Calculated properties

C16 Zr2Ni, -0.8% biaxial strain in the (001) plane
functional: WC
DOS within ~0.2 eV of EF: 1.067 states/eV per atom